First-principles data

At the HSE06 level, interstitial H near the interfaces of Hf0.5Zr0.5O2 on an interfacial SiO2 layer on Si(001) (0.7 Å into the amorphous SiO2 from interface 2, the first interface of SiO2 with Hf0.5Zr0.5O2, bonded to 1 O at charge +1, bonded to 1 Hf at charge -1, Fermi level at the VBM of Si, against H2 molecules) (remark: one site in one model; not checked against measurements) shows a formation energy (charge +1) of -0.45 eV.
According to DLPNO-CCSD(T)/CBS//B3LYP-D4 plus ωB97M-V/SMD solvation, the aqueous cleavage of the Si-O bond of Si(OH)F2-OSiH3 (a cluster model of SiO2) by acid hydrolysis with H3O⁺ (2 further explicit waters, etchant at 1 mol/L, associative path) (remark: this method missed its lab check; the change with temperature is unreliable; probably too high, as the hydronium must stay beside the bond) has a log10 of the Eyring rate per bond in s⁻¹ (80 °C, 1 mol/L of etchant) of -1.1 and a log10 of the Eyring rate per bond in s⁻¹ (160 °C, 1 mol/L of etchant) of -0.3.
At the r2SCAN ΔSCF level, an O atom (bonded to 3 Hf at 2.02 to 2.12 Å; 2.2 Å from the defect's centre; 3.8 Å into the monoclinic HfO2(010) from the electrode's outer plane) at an O vacancy (1.9 Å into the monoclinic HfO2(010) from the electrode's outer plane) in a stack of monoclinic-phase HfO2(010) capacitor with W(110) electrodes and 5.6 excess O atoms per nm² (remark: atoms' shifts narrowly missed their lab check; one small model of the interface; the shift's zero is unsure by a few tenths of an eV) shows a core-level O 1s binding-energy shift (relative to the mean line 3 to 5.5 Å from the metal in the monoclinic HfO2(010) without the defect) of -0.36 eV.
At the harmonic transition-state theory on rev-vdW-DF2 level, the reaction TiCpCl3* → TiCl3* + (Cp)* on Si-terminated C54-TiSi2(111) precovered with 13.9 H per nm² (1.36 nm² cell) (remark: this method missed its lab check on clean surfaces' barriers; the surface itself rearranges; may include a further rebuilding of the surface; the path may rise further; a lower path may have been missed; only an estimate, as no saddle converged; may be too fast, as any rise to the separated fragments isn't counted) shows a log10 of the forward rate constant in s⁻¹ (200 °C) of -8.8, a log10 of the forward rate constant in s⁻¹ (300 °C) of -5.2, a log10 of the forward rate constant in s⁻¹ (400 °C) of -2.7 and a log10 of the reaction probability per collision from the gas (300 °C, if the layer doesn't block it) of -17.9.
According to r²SCAN, an O atom (bonded to 1 Ga and 3 Zn; 3.64 Å from the defect) at interstitial H (charge +1; as a hydroxyl; nearest metals Zn at 2.4 Å, Zn at 2.4 Å, Zn at 2.5 Å, Ga at 2.6 Å and Zn at 2.6 Å) in amorphous In-Ga-Zn oxide (In:Ga:Zn = 1:3:6) (remark: such values missed their lab check; a learned potential made the glass) has a quadrupole coupling C_Q of ¹⁷O of -2.59 MHz and a field-gradient asymmetry η of 0.73.
According to r2SCAN on r2SCAN+rVV10 geometries, 2H-MoSe2 (P63/mmc) with Ru on 4.17% of the Mo sites (6.7×10²⁰ cm⁻³) (bulk layered crystal, periodic array of neutral dopants, at the undoped r2SCAN+rVV10 lattice, site symmetry mm2, no spin-orbit coupling) (remark: not checked against measurements; another form is close in energy, and other methods may prefer it) has a shift on doping of the fourth-lowest level into which the conduction band edge splits of 0.073 eV, a spectral weight of the fourth-lowest level into which the conduction band edge splits of 8 %, a shift on doping of the fifth-lowest level into which the conduction band edge splits of 0.251 eV and a spectral weight of the fifth-lowest level into which the conduction band edge splits of 9 %.
According to HSE06 (relaxed in HSE06), F on O's site in amorphous Ga-Zn oxide (Ga:Zn = 1:1) (at an O site originally bonded to Ga at 1.83 Å, Ga at 1.84 Å, Zn at 1.98 Å, Fermi level at the conduction band minimum, against ½F2 and ½O2) (remark: a learned potential made the glass; not checked against measurements; one site in one model; includes a lasting rearrangement of the glass) has a formation energy (charge +1) of 0.51 eV.
At the HSE06-D3(BJ)//r2SCAN+rVV10 level, the reaction O-H* + CoCp2 → O-Co(C5H5)* + CpH (first ligand exchange) on monoclinic HfO2(-111) ALD starting surface with 2.3 terminal hydroxyls and 2.3 bridging hydroxyls (OH) per nm² (1.31 nm² cell) (remark: r2SCAN+rVV10 missed its lab check on barriers; a higher saddle may lie on the way; a spin crossing wasn't calculated; the barrier may be largely the molecule's release from another site) shows an activation barrier (from the adsorbed state) of 1.20 eV, a transition-state energy (relative to the separated reactants) of 0.17 eV, a reverse barrier (from the adsorbed products) of 0.32 eV and an overall barrier (largest rise from any state to a later one, desorption included) of 1.20 eV.
At the rev-vdW-DF2//r2SCAN+rVV10 level, the removal of one surface atom as H2O(g) on HBr-dosed m-ZrO2(-111), initially clean, at an uptake of 10.5 HBr nm⁻² (1.33 nm² cell) (remark: not checked against measurements; a rebuilt layer, which a real surface needn't reach; an upper bound) shows a removal energy (at the easiest site found, with any ligands taken from the surface) of 0.53 eV.
According to LAK on r2SCAN geometries, an O atom (bonded to 2 In and 2 Zn; 3.30 Å from the defect) at an O vacancy holding two H (charge 0; as two H on metals; the missing O was bonded to 4 Zn; nearest metals Zn at 1.9 Å, Zn at 1.9 Å, Zn at 2.3 Å, Zn at 2.4 Å and Zn at 3.1 Å) in amorphous In-Zn mixed oxide with a molar In-to-Zn ratio of 1:5 (remark: such values missed their lab check; a learned potential made the glass) has a quadrupole coupling C_Q of ¹⁷O of -2.05 MHz.
At the r2SCAN+rVV10 level, polar orthorhombic (Pca21) Hf0.5Zr0.5O2 with Al on 9.38% of the cation sites and V on 9.38% of the cation sites (stress-free, one quasi-random Hf13Zr13Al3V3O64 cell, single domain, axis 1 the long one and 3 along the polarization as counted from fluorite) (remark: not checked against measurements) shows an elastic constant C44 of 71 GPa, an elastic constant C55 of 38 GPa and an elastic constant C66 of 80 GPa.
According to RPBE on r2SCAN geometries, Na migration by the vacancy mechanism in RhSi in Pnma (on Si's site, paired with a vacancy of Si, axes b < a < c) (remark: not checked against measurements; the host rearranges differently round the pair and the lone vacancy) has a solute-vacancy binding energy (positive if they attract) of 0.56 eV.
At the HISS level, a vacancy on the carbon sublattice paired with vanadium on the silicon site in 4H-carborundum (on the hexagonal site of C and the quasi-cubic site of Si, net spin 1 μB at charge +2 and 2 μB at charge +1, in a metastable form at charge +1) (remark: such values missed their lab check) shows a relaxation energy (charge +2, from the geometry of charge +1) of 0.40 eV, a Huang Rhys factor (charge +2, from the geometry of charge +1) of 6.6, an effective phonon energy (charge +2, along the +2/+1 configuration coordinate) of 54 meV, a relaxation energy (charge +1, from the geometry of charge +2) of 0.44 eV, a Huang Rhys factor (charge +1, from the geometry of charge +2) of 7.2 and an effective phonon energy (charge +1, along the +2/+1 configuration coordinate) of 54 meV.
According to harmonic transition-state theory on rev-vdW-DF2, SiH2I2(a) → SiH2I(a) + I(a) on Si-terminated NiSi2(111) predosed to a coverage of 15.6 Ni atoms/nm² (1.15 nm² cell) (remark: this method missed its lab check on clean surfaces' barriers) has a log10 of the backward rate constant in s⁻¹ (300 °C, per site at unit coverages) of 6.2 and a log10 of the reaction probability per collision from the gas (300 °C) of 0.0.
At the transition-state theory on PBEsol with r2SCAN+rVV10's prefactor level, a single W adatom on Cu(100) with Pd in a quarter of its top layer (remark: not checked against measurements; functionals disagree on its spin; the added element's arrangement is assumed) shows a rate per path of hopping in the easiest direction (25 °C) of 0.00011 s⁻¹, a rate per path of hopping in the easiest direction (100 °C) of 0.22 s⁻¹, a rate per path of hopping in the easiest direction (250 °C) of 1300 s⁻¹ and a rate per path of hopping in the easiest direction (400 °C) of 160000 s⁻¹.
At the r2SCAN+rVV10 level, pyridine adsorbed on bare WC(0001), ending in W (coverage 1.14 per nm², intact) shows a shortest bond from adsorbate C to surface W of 2.22 Å, a shortest bond from adsorbate N to surface W of 2.05 Å, a largest change in C-N bond length on adsorption of 0.059 Å, a largest change in C-C bond length on adsorption of 0.054 Å and a largest change in C-H bond length on adsorption of 0.011 Å.